Q: What does r²SCAN give for N on O's site in amorphous InGaZnO4 of low density (4.75 g/cm³) (charge 0, with N bonded to Ga at 1.91 Å, Zn at 1.97 Å, In at 2.26 Å, In at 2.64 Å) (remark: a learned potential made the glass)?
A: The net Bader charge of that nitrogen atom is -1.20 e.